Simulation summary

Within PBEsol, MoSSe [Cm] is found to have a calculated E_g^dir of 1.130 eV.
GaAl2 [I4/mmm] (pressure: 4 GPa) was studied in PBEsol (remark: without LO-TO splitting), where its highest-frequency Γ mode without LO–TO splitting equals 304 cm^-1.
Mo3ReS8 [Imm2] (-1.5% uniaxial strain along [100]) was studied in rev-vdW-DF2, where its density of states N(E) averaged over approximately E_F ± 0.4 eV equals 0.232 states/eV per atom, its total energy per atom referenced to zero strain equals 1.950 meV per atom and its uniaxial stress (+ tensile, − compressive) equals -2.656 GPa.
Within CHGNet 0.3.0 (machine-learned potential), C15 ScAl2 [Fd-3m] is found to have a G_H of 12.21 GPa, an E_VRH of 34.65 GPa, an elastic stiffness constant C11 of 82.95 GPa, an elastic stiffness constant C12 of 64.94 GPa, an elastic stiffness constant C44 of 14.98 GPa and a Hill-averaged Poisson ratio of 0.419.